DFT results

| compound | method | bulk modulus B<sub>0</sub> [GPa] |
|---|---|---|
| alunite (KAl<sub>3</sub>(SO<sub>4</sub>)<sub>2</sub>(OH)<sub>6</sub>) | AM05, Reuss's bound, as under hydrostatic pressure | 46 |